DFT results

When 3R graphite (C) (-1.2% axial strain in the [1-100] direction) is calculated with DFT-LDA (remark: doubtful: the cells may differ in a second way, such as a distortion that only some of them made, so their differences needn't come from the stated change), the strain-induced change in total energy is 4.069 meV per atom and the uniaxial stress (tension positive) is -10.50 GPa.